Simulation summary

1. WMoSe3S in P-6m2, free carriers (electrons): r2SCAN + SOC (remark: The undoped crystal's own electrons and holes change the coefficient by 10 μV/K or more up to 10¹⁸ per cm³ at 600 K and up to 10¹⁹ at 900 K, and the second set's often at heavier doping and lower temperature too. Those values hang on the gap, and on giving electrons and holes the same relaxation time. r2SCAN usually makes a gap too narrow. HSE06 gives these bands a gap of 0.79 eV) thermoelectric power at room temperature and a carrier density of 1e+18 cm⁻³ -441 μV/K, thermoelectric power at room temperature and a carrier density of 1e+19 cm⁻³ -244 μV/K, thermoelectric power at room temperature and a carrier density of 1e+20 cm⁻³ -66 μV/K, thermoelectric power at room temperature and a carrier density of 1e+21 cm⁻³ -37 μV/K
2. Mg2HgZn2Se5 (magnesium mercury zinc selenide) in I-4m2, free carriers (electrons): HSE06 + SOC thermoelectric power at room temperature and a carrier density of 1e+18 cm⁻³ -259 μV/K, thermoelectric power at room temperature and a carrier density of 1e+19 cm⁻³ -97 μV/K, thermoelectric power at room temperature and a carrier density of 1e+20 cm⁻³ -25 μV/K
3. Na2SnGe2O6(OH)2 in P-1, p-type conduction: r2SCAN + SOC (remark: The holes are so heavy that they may hop rather than move in bands, which the calculation assumes) thermoelectric power at room temperature and a carrier density of 1e+18 cm⁻³ 750 μV/K, thermoelectric power at room temperature and a carrier density of 1e+19 cm⁻³ 552 μV/K, thermoelectric power at room temperature and a carrier density of 1e+20 cm⁻³ 353 μV/K, thermoelectric power at room temperature and a carrier density of 1e+21 cm⁻³ 146 μV/K
4. PdAs2 (palladium arsenide) in Pa-3, p-type conduction: HSE06 + SOC thermoelectric power at room temperature and a carrier density of 1e+18 cm⁻³ 14 μV/K, thermoelectric power at room temperature and a carrier density of 1e+19 cm⁻³ 15 μV/K, thermoelectric power at room temperature and a carrier density of 1e+20 cm⁻³ 18 μV/K, thermoelectric power at room temperature and a carrier density of 1e+21 cm⁻³ 36 μV/K
5. Sn2O(CN2) in Pccn, electrons: r2SCAN + SOC thermoelectric power at room temperature and a carrier density of 1e+18 cm⁻³ -466 μV/K, thermoelectric power at room temperature and a carrier density of 1e+19 cm⁻³ -272 μV/K, thermoelectric power at room temperature and a carrier density of 1e+20 cm⁻³ -110 μV/K, thermoelectric power at room temperature and a carrier density of 1e+21 cm⁻³ -39 μV/K
6. CsCdAuS2 in Cmme, electrons: HSE06 + SOC thermoelectric power at room temperature and a carrier density of 1e+18 cm⁻³ -451 μV/K, thermoelectric power at room temperature and a carrier density of 1e+19 cm⁻³ -261 μV/K, thermoelectric power at room temperature and a carrier density of 1e+20 cm⁻³ -101 μV/K, thermoelectric power at room temperature and a carrier density of 1e+21 cm⁻³ -27 μV/K
7. Sr2P2Se6 in P2_1/c, free carriers (electrons): HSE06 + SOC thermoelectric power at room temperature and a carrier density of 1e+18 cm⁻³ -625 μV/K, thermoelectric power at room temperature and a carrier density of 1e+19 cm⁻³ -427 μV/K, thermoelectric power at room temperature and a carrier density of 1e+20 cm⁻³ -232 μV/K, thermoelectric power at room temperature and a carrier density of 1e+21 cm⁻³ -76 μV/K
8. ZnAs (zinc arsenide) in Pbca, p-type conduction: r2SCAN + SOC (remark: The undoped crystal's own electrons and holes change the coefficient by 10 μV/K or more up to 10¹⁸ per cm³ at 600 K and up to 10¹⁹ at 900 K, and the second set's often at heavier doping and lower temperature too. Those values hang on the gap, and on giving electrons and holes the same relaxation time. r2SCAN usually makes a gap too narrow. HSE06 gives these bands a gap of 0.90 eV) thermoelectric power at room temperature and a carrier density of 1e+18 cm⁻³ 413 μV/K, thermoelectric power at room temperature and a carrier density of 1e+19 cm⁻³ 222 μV/K, thermoelectric power at room temperature and a carrier density of 1e+20 cm⁻³ 77 μV/K
9. AgVF6 (silver vanadium fluoride) in C2/m, p-type conduction: r2SCAN + SOC (remark: The undoped crystal's own electrons and holes change the coefficient by 10 μV/K or more up to 10¹⁹ per cm³ at 900 K, and the second set's often at heavier doping and lower temperature too. Those values hang on the gap, and on giving electrons and holes the same relaxation time. r2SCAN usually makes a gap too narrow. HSE06 gives these bands a gap of 2.10 eV) thermoelectric power at room temperature and a carrier density of 1e+18 cm⁻³ 694 μV/K, thermoelectric power at room temperature and a carrier density of 1e+19 cm⁻³ 496 μV/K, thermoelectric power at room temperature and a carrier density of 1e+20 cm⁻³ 302 μV/K, thermoelectric power at room temperature and a carrier density of 1e+21 cm⁻³ 136 μV/K
10. Sr3Co(CN)3 in P63/m, holes: r2SCAN + SOC (remark: The undoped crystal's own electrons and holes change the coefficient by 10 μV/K or more up to 10¹⁸ per cm³ at 900 K, and the second set's often at heavier doping and lower temperature too. Those values hang on the gap, and on giving electrons and holes the same relaxation time. r2SCAN usually makes a gap too narrow. HSE06 gives these bands a gap of 1.68 eV) thermoelectric power at room temperature and a carrier density of 1e+18 cm⁻³ 761 μV/K, thermoelectric power at room temperature and a carrier density of 1e+19 cm⁻³ 563 μV/K, thermoelectric power at room temperature and a carrier density of 1e+20 cm⁻³ 364 μV/K, thermoelectric power at room temperature and a carrier density of 1e+21 cm⁻³ 162 μV/K
11. β-BiB3O6 in P21/c, electrons: HSE06 + SOC (remark: The electrons are so heavy that they may hop rather than move in bands, which the calculation assumes) thermoelectric power at room temperature and a carrier density of 1e+18 cm⁻³ -753 μV/K, thermoelectric power at room temperature and a carrier density of 1e+19 cm⁻³ -555 μV/K, thermoelectric power at room temperature and a carrier density of 1e+20 cm⁻³ -356 μV/K, thermoelectric power at room temperature and a carrier density of 1e+21 cm⁻³ -156 μV/K
12. AgTiF5 (silver titanium fluoride) in Immm, free carriers (electrons): HSE06 + SOC thermoelectric power at room temperature and a carrier density of 1e+18 cm⁻³ -709 μV/K, thermoelectric power at room temperature and a carrier density of 1e+19 cm⁻³ -511 μV/K, thermoelectric power at room temperature and a carrier density of 1e+20 cm⁻³ -313 μV/K, thermoelectric power at room temperature and a carrier density of 1e+21 cm⁻³ -122 μV/K
13. LaMg2TaN4 (lanthanum magnesium tantalum nitride) in Pmn2_1, free carriers (electrons): HSE06 + SOC thermoelectric power at room temperature and a carrier density of 1e+18 cm⁻³ -411 μV/K, thermoelectric power at room temperature and a carrier density of 1e+19 cm⁻³ -219 μV/K, thermoelectric power at room temperature and a carrier density of 1e+20 cm⁻³ -71 μV/K
14. Sr2CoNbO6 in Fm-3m, holes: r2SCAN+U + SOC thermoelectric power at room temperature and a carrier density of 1e+18 cm⁻³ 812 μV/K, thermoelectric power at room temperature and a carrier density of 1e+19 cm⁻³ 614 μV/K, thermoelectric power at room temperature and a carrier density of 1e+20 cm⁻³ 417 μV/K, thermoelectric power at room temperature and a carrier density of 1e+21 cm⁻³ 227 μV/K
15. CaPtGe2 in Immm, electrons: r2SCAN + SOC (remark: The undoped crystal's own electrons and holes change the coefficient by 10 μV/K or more up to 10²⁰ per cm³ at 300 K, up to 10²¹ at 600 K and up to 10²¹ at 900 K, and the second set's often at heavier doping and lower temperature too. Those values hang on the overlap, and on giving electrons and holes the same relaxation time. HSE06 gives these bands no gap) thermoelectric power at room temperature and a carrier density of 1e+18 cm⁻³ -7 μV/K, thermoelectric power at room temperature and a carrier density of 1e+19 cm⁻³ -7 μV/K, thermoelectric power at room temperature and a carrier density of 1e+20 cm⁻³ -6 μV/K, thermoelectric power at room temperature and a carrier density of 1e+21 cm⁻³ -2 μV/K
16. InAl(BO3)2 in R-3, p-type conduction: r2SCAN + SOC thermoelectric power at room temperature and a carrier density of 1e+18 cm⁻³ 779 μV/K, thermoelectric power at room temperature and a carrier density of 1e+19 cm⁻³ 581 μV/K, thermoelectric power at room temperature and a carrier density of 1e+20 cm⁻³ 384 μV/K, thermoelectric power at room temperature and a carrier density of 1e+21 cm⁻³ 201 μV/K
17. BaAg2TiSe3S in P1, holes: HSE06 + SOC thermoelectric power at room temperature and a carrier density of 1e+18 cm⁻³ 388 μV/K, thermoelectric power at room temperature and a carrier density of 1e+19 cm⁻³ 198 μV/K, thermoelectric power at room temperature and a carrier density of 1e+20 cm⁻³ 63 μV/K
18. rock-salt PrN in Fm-3m, free carriers (electrons): r2SCAN + SOC (remark: The undoped crystal's own electrons and holes change the coefficient by 10 μV/K or more up to 10¹⁹ per cm³ at 300 K, up to 10¹⁹ at 600 K and up to 10²⁰ at 900 K, and the second set's often at heavier doping and lower temperature too. Those values hang on the gap, and on giving electrons and holes the same relaxation time. r2SCAN usually makes a gap too narrow. In the DFT code and without spin-orbit coupling, HSE06 gives these bands a gap of 0.54 eV) thermoelectric power at room temperature and a carrier density of 1e+18 cm⁻³ -104 μV/K, thermoelectric power at room temperature and a carrier density of 1e+19 cm⁻³ -140 μV/K, thermoelectric power at room temperature and a carrier density of 1e+20 cm⁻³ -59 μV/K
19. ZnTaO3F in P-1, p-type conduction: r2SCAN + SOC thermoelectric power at room temperature and a carrier density of 1e+18 cm⁻³ 689 μV/K, thermoelectric power at room temperature and a carrier density of 1e+19 cm⁻³ 491 μV/K, thermoelectric power at room temperature and a carrier density of 1e+20 cm⁻³ 298 μV/K, thermoelectric power at room temperature and a carrier density of 1e+21 cm⁻³ 132 μV/K
20. ordered Hf0.5Zr0.5S3 in Pm, free carriers (electrons): HSE06 + SOC thermoelectric power at room temperature and a carrier density of 1e+18 cm⁻³ -532 μV/K, thermoelectric power at room temperature and a carrier density of 1e+19 cm⁻³ -334 μV/K, thermoelectric power at room temperature and a carrier density of 1e+20 cm⁻³ -142 μV/K, thermoelectric power at room temperature and a carrier density of 1e+21 cm⁻³ -24 μV/K
21. Zn2Al2S5 (zinc aluminum sulfide) in P2_1, p-type conduction: HSE06 + SOC thermoelectric power at room temperature and a carrier density of 1e+18 cm⁻³ 580 μV/K, thermoelectric power at room temperature and a carrier density of 1e+19 cm⁻³ 383 μV/K, thermoelectric power at room temperature and a carrier density of 1e+20 cm⁻³ 198 μV/K, thermoelectric power at room temperature and a carrier density of 1e+21 cm⁻³ 73 μV/K
22. Mg3AsN in P4/mbm, electrons: r2SCAN + SOC thermoelectric power at room temperature and a carrier density of 1e+18 cm⁻³ -462 μV/K, thermoelectric power at room temperature and a carrier density of 1e+19 cm⁻³ -271 μV/K, thermoelectric power at room temperature and a carrier density of 1e+20 cm⁻³ -119 μV/K, thermoelectric power at room temperature and a carrier density of 1e+21 cm⁻³ -35 μV/K
23. HfTi2Ni2Pd2As4 in Pm, p-type conduction: HSE06 + SOC thermoelectric power at room temperature and a carrier density of 1e+18 cm⁻³ -14 μV/K, thermoelectric power at room temperature and a carrier density of 1e+19 cm⁻³ -13 μV/K, thermoelectric power at room temperature and a carrier density of 1e+20 cm⁻³ -3 μV/K, thermoelectric power at room temperature and a carrier density of 1e+21 cm⁻³ 43 μV/K
24. ScAlO3 perovskite in Pnma, holes: r2SCAN + SOC thermoelectric power at room temperature and a carrier density of 1e+18 cm⁻³ 583 μV/K, thermoelectric power at room temperature and a carrier density of 1e+19 cm⁻³ 386 μV/K, thermoelectric power at room temperature and a carrier density of 1e+20 cm⁻³ 198 μV/K, thermoelectric power at room temperature and a carrier density of 1e+21 cm⁻³ 71 μV/K
25. Na2O2 in P-62m, holes: HSE06 + SOC thermoelectric power at room temperature and a carrier density of 1e+18 cm⁻³ 708 μV/K, thermoelectric power at room temperature and a carrier density of 1e+19 cm⁻³ 510 μV/K, thermoelectric power at room temperature and a carrier density of 1e+20 cm⁻³ 315 μV/K, thermoelectric power at room temperature and a carrier density of 1e+21 cm⁻³ 136 μV/K
26. tetragonal TlInTe2 in I4/mcm, free carriers (electrons): r2SCAN + SOC (remark: The undoped crystal's own electrons and holes change the coefficient by 10 μV/K or more up to 10¹⁹ per cm³ at 900 K, and the second set's often at heavier doping and lower temperature too. Those values hang on the gap, and on giving electrons and holes the same relaxation time. r2SCAN usually makes a gap too narrow. HSE06 gives these bands a gap of 0.84 eV) thermoelectric power at room temperature and a carrier density of 1e+18 cm⁻³ -421 μV/K, thermoelectric power at room temperature and a carrier density of 1e+19 cm⁻³ -234 μV/K, thermoelectric power at room temperature and a carrier density of 1e+20 cm⁻³ -105 μV/K, thermoelectric power at room temperature and a carrier density of 1e+21 cm⁻³ -36 μV/K
27. CsNa3P4O12·4H2O in Imm2, electrons: r2SCAN + SOC thermoelectric power at room temperature and a carrier density of 1e+18 cm⁻³ -414 μV/K, thermoelectric power at room temperature and a carrier density of 1e+19 cm⁻³ -222 μV/K, thermoelectric power at room temperature and a carrier density of 1e+20 cm⁻³ -73 μV/K
28. AgCuZnGeTe4 in I-4, p-type conduction: HSE06 + SOC thermoelectric power at room temperature and a carrier density of 1e+18 cm⁻³ 335 μV/K, thermoelectric power at room temperature and a carrier density of 1e+19 cm⁻³ 208 μV/K, thermoelectric power at room temperature and a carrier density of 1e+20 cm⁻³ 79 μV/K, thermoelectric power at room temperature and a carrier density of 1e+21 cm⁻³ 28 μV/K
29. cristobalite-type PON in I2_12_12_1, p-type conduction: r2SCAN + SOC thermoelectric power at room temperature and a carrier density of 1e+18 cm⁻³ 592 μV/K, thermoelectric power at room temperature and a carrier density of 1e+19 cm⁻³ 395 μV/K, thermoelectric power at room temperature and a carrier density of 1e+20 cm⁻³ 205 μV/K, thermoelectric power at room temperature and a carrier density of 1e+21 cm⁻³ 67 μV/K
30. CaCdPb in P-62m, electrons: r2SCAN + SOC (remark: The undoped crystal's own electrons and holes change the coefficient by 10 μV/K or more up to 10²¹ per cm³ at 300 K, up to 10²¹ at 600 K and up to 10²¹ at 900 K, and the second set's often at heavier doping and lower temperature too. Those values hang on the overlap, and on giving electrons and holes the same relaxation time. r2SCAN can close a real gap. HSE06 gives these bands no gap) thermoelectric power at room temperature and a carrier density of 1e+18 cm⁻³ -28 μV/K, thermoelectric power at room temperature and a carrier density of 1e+19 cm⁻³ -28 μV/K, thermoelectric power at room temperature and a carrier density of 1e+20 cm⁻³ -26 μV/K, thermoelectric power at room temperature and a carrier density of 1e+21 cm⁻³ -14 μV/K
31. CrB-type TaB, p-type conduction: HSE06 + SOC thermoelectric power at room temperature and a carrier density of 1e+18 cm⁻³ -13 μV/K, thermoelectric power at room temperature and a carrier density of 1e+19 cm⁻³ -13 μV/K, thermoelectric power at room temperature and a carrier density of 1e+20 cm⁻³ -13 μV/K, thermoelectric power at room temperature and a carrier density of 1e+21 cm⁻³ -13 μV/K
32. ordered Sn0.25Ge0.25Si0.5 in I-42d, free carriers (electrons): HSE06 + SOC thermoelectric power at room temperature and a carrier density of 1e+18 cm⁻³ -442 μV/K, thermoelectric power at room temperature and a carrier density of 1e+19 cm⁻³ -255 μV/K, thermoelectric power at room temperature and a carrier density of 1e+20 cm⁻³ -120 μV/K, thermoelectric power at room temperature and a carrier density of 1e+21 cm⁻³ -50 μV/K